Simulation summary

Formula; Space group; System; Theory; Surface energy σ [J/m²]; lab value
Ti4Cu2O; Fd-3m; (311) surface; r2SCAN; 2.20; -
CaTh4As5; Immm; (010) surface; r2SCAN; 0.80; -
anti-rutile NTi2; -; (101) facet; r2SCAN; 2.75; -
intermetallic Y4Mg3Ir2; P2/m, No. 10; (10-2) facet; LDA; 0.97; -
DyFe5B2 (dysprosium iron boride); Immm, No. 71; (100) facet; r2SCAN; 2.36; -
CuAu-ordered In0.5Ga0.5P; -; (112) facet; r2SCAN; 0.77; -
NaGaGe2O6; C2/c; (100) surface; r2SCAN; 0.94; -
BiGaTeO6; P-31c; (10-12) surface; r2SCAN; 0.85; -
wurtzite GaP; P63mc; (11-20) surface; r2SCAN; 0.80; GaP (zinc-blende, F-43m): surface energy 1.9 J/m² ((110) face)
Sc3GaC; Pm-3m; (100) surface; r2SCAN; 1.58; -
HfTa3C2 (hafnium tantalum carbide); P3m1, No. 156; (01-13) facet; r2SCAN; 2.59; -
chalcopyrite CdGeP2; I-42d; (100) surface; r2SCAN+rVV10; 0.96; -